the gas-phase dissociative electron attachment e⁻ + BMe2I → BMe2⁻ + I
functional: PBE0-D3(BJ)//ωB97X-D3(BJ)
remark: not checked against measurements
thermochemical threshold energy at 0 K: 3.80 eV

dissociative ionization of gas-phase CH3Br by electron impact to give CH2Br⁺ + H + 2e⁻
functional: ωB97M-V//ωB97X-D3(BJ)
thermochemical threshold energy at 0 K: 12.82 eV

the gas-phase dissociative ionization e⁻ + BiOCl → BiO + Cl⁺ + 2 e⁻
functional: ωB97M-V//ωB97X-D3(BJ)
remark: not checked against measurements
thermochemical threshold energy at 0 K: 15.85 eV

dissociative electron attachment to gas-phase NbH5 yielding NbH4⁻ + H
functional: B2GP-PLYP-D3(BJ)//ωB97X-D3(BJ)
remark: not checked against measurements
thermochemical threshold energy at 0 K: 0.65 eV